Simulation summary

Compound & Symmetry & Case & Theory & Result \\
\hline
Zn5RhY6(010) & Cmmm & thickness t = 14.8 Å & GGA-PBEsol & surface formation energy 1.21 J m⁻² \\
AlB7N4P4 & Cm & two-dimensional (2D) nanosheet, layer count 1 & r2SCAN+D3(BJ) & ⟨dNN⟩ 1.618 Å; height difference Δz between the highest and lowest atoms 10.66 Å; cell parameter a 2.613 Å; unit-cell edge length b 5.026 Å \\